Simulation summary

GaAgSc₂ (space group P4/mmm) | PBEsol | volume 18.9 Å³ per atom
Mo₅Sc (space group Cmmm) | vdW-DF-cx | density of states within about 0.2 eV of the Fermi level 0.597 states/eV per atom
AlHg₃La (space group I4mm), +1% biaxial strain in the (001) plane | PBEsol | lowest optical phonon at the zone centre (negative if imaginary) 29.50 cm⁻¹
MgSe (space group P4₂/mnm), +1.6% biaxial strain in the (100) plane, other dimensions held | HSE06 | calculated smallest direct gap 3.478 eV [experimental value: unstrained MgSe (zinc blende, F-43m): band gap = 4.05 eV (300 K)]
Cu₃LiO₂ (space group P2) | PBEsol+D3 | hole mass (harmonic mean over directions) 0.600 m_e
Sn₂Al₂Se₃S (space group Fmm2) | OFR2 | density of states within about 0.2 eV of the Fermi level 0.269 states/eV per atom
SbAlSe3 (space group R3m) | MACE-MPA-0+D3(BJ) (machine-learned potential) | volume 23.4 Å³ per atom
BaAu2Cu3 (space group P6/mmm) | HSE06 | volume 19.6 Å³ per atom
TiNa₂TeO₆ (space group R3̄) | TPSS | calculated smallest direct gap 2.413 eV
PrSeF (space group P4/nmm) | r2SCAN | lowest optical phonon at the zone centre (negative if imaginary) 82.57 cm⁻¹
CdHg3Zn4Te8 (space group P3m1) | PBEsol | bulk modulus 45 GPa
TlIr₂Sc₃ (space group P4/mmm) | HSE06 | density of states within about 0.4 eV of the Fermi level 0.284 states/eV per atom | highest zone-centre vibration of the computed cell 339.0 cm⁻¹
CH3Cl (space group Cmc21), at 1.5 GPa | rVV10 | volume 10.1 Å³ per atom
foordite (Nb₂SnO₆) | r2SCAN+D3(BJ) | static permittivity 85.6
Bi₂S₂BrI (space group Pmm2) | MACE-MPA-0+D3(BJ) (machine-learned potential) (remark: doubtful: it relaxed to a cell whose proportions differ from the given one's by over 8%) | volume 32.4 Å³ per atom
NbMoSi (space group Ima2) | HSE06 | density of states within about 0.2 eV of the Fermi level 0.576 states/eV per atom